Calculated properties

Compound, System, Theory, Remark, VBM depth below vacuum [eV]
ZrSSe, 2D slab, WC, doubtful, 5.8